Mg3HgZn3S7 (R3m) was studied in PET-OMat-S (machine-learned potential) (remark: without LO-TO splitting), where its highest optical phonon frequency at Γ equals 382 cm⁻¹.
LaFeCo (Imma) was studied in r²SCAN (remark: doubtful), where its a equals 5.081 Å and its c-axis length equals 7.276 Å.
Within r²SCAN+rVV10, monoclinic TaCu (P2_1/m) is found to have a calculated VBM–CBM gap of 0.0 eV.
Within r²SCAN, monoclinic Pd5NiGe4 (Pm) (+1.5% uniaxial strain along [100], other dimensions held) is found to have an average nearest-neighbour interatomic distance of 2.457 Å, a d_min(Pd–first shell) of 2.456 Å and a largest Pd–ligand distance in the first coordination shell of 3.238 Å.
GaS (Cmcm) was studied in rev-vdW-DF2 (remark: doubtful), where its average electron effective mass equals 0.19 m0.
Al2Se3 (Pna21) (at 3 GPa) was studied in GGA-PBEsol, where its hole effective mass (harmonic mean over directions) equals 0.314 m0.
Within r²SCAN+rVV10, Ta4VW5 (P4/mmm) is found to have a DOS within ~0.2 eV of EF of 0.714 states/eV per atom.
Within r²SCAN, monoclinic Co3Ni3Cu (Cm) (on the lattice of Co3Pt3Cu) is found to have a DOS within ~0.2 eV of EF of 0.941 states/eV per atom, a spin polarization near the Fermi level of -68.08 % and a maximum site-projected spin moment of 2.146 Bohr magnetons.